Simulation summary

| crystal | symmetry | functional | remark | G₀W₀ CBM of the lowest-energy facet referenced to the CBM of rutile TiO2 [eV] |
|---|---|---|---|---|
| orthorhombic CsLa2I7(130) surface | Cmmm | band alignment in G0W0 (on r2SCAN's bands) | about 0.5 eV more on a face of like energy; the crystal distorts in a learned potential | 1.06 |